Computed values

When CdPtW (space group P4/nmm) (-3% biaxial strain parallel to (001)) is calculated with PBEsol, the atomic volume is 16.0 Å^3/atom.

When MoWTe4 (space group Cmm2) is calculated with rVV10, the atomic volume is 27.1 Å^3/atom.

We ran HSE06 on La3As2O (space group Immm) and found that its atomic volume is 25.2 Å^3/atom.

When Al3AgCo2 (space group P4/mmm) is calculated with r²SCAN+rVV10, the atomic volume is 12.8 Å^3/atom.

We ran PET-OMat-S (machine-learned potential) on SnSi2Ge3 (space group P3m1) (-1% biaxial strain in the (0001) plane) and found that its atomic volume is 24.1 Å^3/atom.

We ran HISS+SOC on Ru2LaGe2N (space group Fmmm) and found that its atomic volume is 17.1 Å^3/atom.

When Ti3C2Ge (space group P6_3/mmc) (-1.6% biaxial strain parallel to (0001)) is calculated with r²SCAN+SOC, the atomic volume is 12.0 Å^3/atom.

When Al2NiPtTi2 (space group P-6m2) is calculated with PBEsol, the atomic volume is 14.3 Å^3/atom.

We ran r2SCAN on SnAg2MgSe4 (space group P-42m) (uniaxially strained by -1.5% along [001]) and found that its atomic volume is 27.3 Å^3/atom.

When HgMg3S4 (space group P-43m) (uniaxially strained by -0.75% along [001]) is calculated with LDA, the atomic volume is 22.4 Å^3/atom.

When Sn3TiSSe7 (space group P3m1) is calculated with rVV10, the atomic volume is 25.6 Å^3/atom.

We ran optB88-vdW on Ca3LaSrBa (space group I4/mmm) and found that its atomic volume is 42.4 Å^3/atom.